DFT results

* H_i in low-density a-InGaZnO4 (ρ = 5.24 g/cm³), 168-atom supercell, sample 6, EF at the CBM, referenced to ½H2: HSE06 (remark: a learned potential made the glass; not checked against measurements; corrected for the glass's own relaxation) defect formation energy at the lowest-energy site, q = +1 -0.85 eV
* an O vacancy in amorphous In-Zn oxide (In:Zn = 5:1), 174-atom sample no. 5, Fermi level at the conduction band minimum, against ½O2: HISS (remark: a learned potential made the glass; not checked against measurements; corrected for the glass's own relaxation) defect formation energy at the lowest-energy site, q = +2 2.27 eV